## Ca2Zr3O8 [C2/m], (100) surface, 15.7 Å film
GGA-PBEsol results
ionization energy: 4.45 eV

## HgYb [Pm3̄m, no. 221], neutral interstitial mercury, Yb-rich limit, 32-atom supercell
PET-OMat-S (machine-learned potential) results
formation enthalpy: 3.53 eV